{"formula": "Sb3Te2S", "sg": "P-3m1", "xc": "r²SCAN+rVV10", "shear modulus [GPa]": 20, "Young's modulus [GPa]": 49}